Simulation summary

We ran r²SCAN+rVV10 on Ge_i in In8As7P (F-43m, #216) and found that its Eb of one added Ge atom is -3.75 eV, its effective volume of one added germanium atom is 29.6 Å3 and its Ge-induced change in net cell magnetic moment (one atom added) is 0.00 μB.

We ran r²SCAN+rVV10 on Ge_i in TlTb5Te4 (I4/m, #87) (remark: 4f moments left out) and found that its Eb of one added Ge atom is -2.22 eV, its effective volume of one added germanium atom is 31.2 Å3 and its Ge-induced change in net cell magnetic moment (one atom added) is 0.00 μB.